SrH2CaO2BrCl in Cm
functional: GW (G0W0 from PBEsol)
calculated minimum vertical band gap: 6.947 eV

Mg2TiO4 in Pbam
functional: HSE06 hybrid DFT
calculated minimum vertical band gap: 4.262 eV

PtS in P42/m
functional: HSE06 hybrid DFT
calculated minimum vertical band gap: 1.349 eV
measured: PtS (tetragonal, B17, P42/mmc): band gap = 0.64 eV (polycrystal, thermal gap, p-type)

Ag2ZnGeS4 in Pc
functional: DD-PBE0
calculated minimum vertical band gap: 2.293 eV
measured: Ag2ZnGeS4 (tetragonal, I-42m): band gap = 2.5 eV